Calculations on CH$_{3}$C(CH)CH$_{3}$/Cu(111) with rev-vdW-DF2 yield a d(C_ads–Cu_surf), shortest of 2.01 Å and a longest carbon-carbon bond length in the adsorbate of 1.50 Å.